Calculated properties

compound, system, functional, remark, "core-level Ga 2p3/2 binding energy (from the vacuum level of the adsorbate-free surface, calibrated to one measured line) [eV]"
"InGaZnO4 (amorphous, bare surface)", "surface Ga atom (bonded to 4 O, and to N of the adsorbate; 1.9 Å below the adsorbate-free surface's top heavy atom) beside intact adsorbed SiH(NMe2)3, 0.86 nm⁻² coverage", r2SCAN ΔSCF on r2SCAN+rVV10 geometries, "its lab check passed, but had no case like this; one small patch, and a learned potential made the glass; its calibration, in a metal, may not carry over; at best metastable, as a reacted form is lower; a bond of the surface opens", 1122.95